r2SCAN+rVV10 run on VMoO₄F₃ in Cmc2₁ finished: net magnetic moment μ = 0.00 Bohr magnetons per atom
r2SCAN+rVV10 run on Na₂Ba(CO₃)₂ in R3̄ finished: net magnetic moment μ = 0.00 Bohr magnetons per atom
r2SCAN+rVV10 run on KMo₂N₂F₅ in I4/mmm finished: net magnetic moment μ = 0.00 Bohr magnetons per atom
DFT (r2SCAN) run on AlHTe in I4̄ finished: net magnetic moment μ = 0.00 Bohr magnetons per atom
DFT (r2SCAN) run on Au₄SiO₄ in P4₂/nmc finished: net magnetic moment μ = 0.00 Bohr magnetons per atom
DFT (r2SCAN) run on Zr-Ti-Bi compound Zr₂TiBi₃ in P6₃/mmc finished: net magnetic moment μ = 0.00 Bohr magnetons per atom
DFT (r2SCAN) run on Ni₂IrSi (nickel iridium silicide) in I4/mcm finished: net magnetic moment μ = 0.00 Bohr magnetons per atom
DFT (r2SCAN) run on MgCuAs (magnesium copper arsenide) in P4mm finished: net magnetic moment μ = 0.00 Bohr magnetons per atom
DFT (PBE) run on LiFe3O5 in Cc finished: net magnetic moment μ = 0.00 Bohr magnetons per atom
r2SCAN+rVV10 run on BiSn2S2Br3 in Cmc21 finished: net magnetic moment μ = 0.00 Bohr magnetons per atom
DFT (PBE) run on AgRhO3 in Im-3 finished: net magnetic moment μ = 0.10 Bohr magnetons per atom
r2SCAN+rVV10 run on Na₃LaSb₂ (sodium lanthanum antimonide) in Amm2 finished: net magnetic moment μ = 0.00 Bohr magnetons per atom